crystal & symmetry & theory & largest atomic moment [μB] & magnetisation [T] & size of the spin polarisation at Fermi level [%] & lead of parallel spins over the best other order [meV per magnetic atom] \\
\hline
Ta10Te5Se13 & Cmc21 & r²SCAN+rVV10 & 0.75 & 0.04 & 28 & 5 \\